First-principles data

Crystal; Functional; Remark; Result
crystalline Ru₃Al gate on a-HfSiO₄, interfacial oxygen 2 nm⁻²; r2SCAN meta-GGA; a learned potential made the glass; "vacuum work function of the separated metal slab 4.931 eV; unrelaxed Wad 1.266 J m-2"
Sb₃Zr gate on a-HfO₂; r2SCAN meta-GGA; a learned potential made the glass; "vacuum work function of the separated metal slab 4.155 eV; unrelaxed Wad 0.876 J m-2"
Ba₃Mo gate on a-HfO₂; r2SCAN meta-GGA; a learned potential made the glass; vacuum work function of the separated metal slab 2.337 eV
SrZr gate on a-ZrO₂; r2SCAN meta-GGA; a learned potential made the glass; "vacuum work function of the separated metal slab 2.738 eV; unrelaxed Wad 3.136 J m-2"